We ran DFT (PBEsol) on IrCu (space group P4/nmm) and found that its elastic-constant Debye temperature TD is 377.2 K.
We ran HSE06+D3(BJ) on Sb8Te3 (space group R-3m, No. 166) and found that its mean density of states in a window of roughly ±0.4 eV centred on EF is 0.151 states/eV per atom.
When barium at the strontium position in Zn2Ca2Sr (space group C2/m, No. 12) (1-in-5 replacement) is calculated with r²SCAN+SOC (remark: doubtful: it includes the strain energy of another functional's geometry), the substitution energy E_sub is 0.07 eV.
We ran SevenNet-l3i5 (machine-learned potential) on CuNiRu2 (space group P4/mmm, No. 123) and found that its c11 is 380.8 GPa, its c12 is 181.0 GPa, its c13 is 194.5 GPa, its c33 is 342.0 GPa and its c44 is 70.58 GPa.